1. Sc2MnRu2Sn intermetallic (P-3m1): PBEsol+SOC magnetic moment 0.47 μB per atom
2. AuAlS2 (gold aluminum sulfide) (R-3m): GGA-PBEsol (remark: without LO-TO splitting) highest Γ-point phonon frequency 473 cm-1
3. Al4N3Sb (Cm): PET-OMat-S (machine-learned potential) volume 15.2 Å³/atom
4. BaGa2PbO6 (barium gallium lead oxide) (R-3): GGA-PBEsol volume 15.5 Å³/atom
5. germanium carbide (P-6m2), -2% equibiaxial strain in (0001): TM energy relative to the unstrained structure 15.64 meV/atom, mean in-plane stress (negative in compression) -10.06 GPa
6. Ca2LaTaO6 (R-3), at 20 GPa: GGA-PBEsol volume 12.6 Å³/atom
7. cubic Ca2Sn (Fm-3m), +2% uniaxial strain along [001], other dimensions held: BLYP+D3 energy relative to the unstrained structure 2.591 meV/atom, σ_uniaxial (tensile > 0) 1.180 GPa
8. NaTbO2 (sodium terbium oxide) (I4_1/amd), +1% equibiaxial strain in (001): PBEsol+SOC magnetic moment 1.48 μB per atom